Computed values

| Crystal | Case | Theory | Remark | Segregation-induced change in GB specific resistance [fΩ m²] | Specific resistance [fΩ m²] | Mean electron reflectance [%] | Specific Landauer conductance (per unit area) [×10¹⁵ S/m²] |
|---|---|---|---|---|---|---|---|
| Ni at the Σ7 (111) twist grain boundary in fcc Cu | substituting for Cu, 0.86 solute atoms per nm² | r²SCAN + Landauer transport | this method missed its lab check on pure metals' clean boundaries; the solute hardly binds there; the solute's site lies off the boundary plane; the solute changed the boundary's structure; may not be converged | 0.011 | 0.115 | 11.4 | 0.9886 |
| silver-containing Σ = 7 (321)[1̄11] symmetrical tilt boundary in body-centred cubic Mo | on Mo sites, solute coverage 1.08 atoms/nm² | PBEsol + Landauer transport | the same calculation in r2SCAN missed its lab check on pure metals' clean boundaries; may not be converged | 0.056 | 0.794 | 49.5 | 0.6229 |
| F at the Σ17 [001] (530) STGB in W (bcc) | on W sites, solute coverage 1.14 atoms/nm² | LAK + Landauer transport | the same calculation in r2SCAN missed its lab check on pure metals' clean boundaries; may not be converged | -0.11 | 1.66 | 54.9 | 0.3314 |
| Cu at the Σ9 (114)[11̄0] symmetric tilt boundary in face-centred cubic Ir | on Ir sites, solute coverage 3.19 atoms/nm² | LAK + Landauer transport | the same calculation in r2SCAN missed its lab check on pure metals' clean boundaries; a lower structure may exist; may not be converged | 0.055 | 0.625 | 55.8 | 0.8924 |